Computed values

According to DFT (PBEsol), a Ru(Mo) (q = 0) center in MoRuTaW in F-43m (32-atom cell) has a density of states within about 0.4 eV of the Fermi energy of 0.780 states/eV per atom.

According to DFT (LDA), an In(Sn) center (site 3 of 5) in Si9Sn5 in Cm (1 in 15) has a density of states within about 0.4 eV of the Fermi energy of 0.107 states/eV per atom.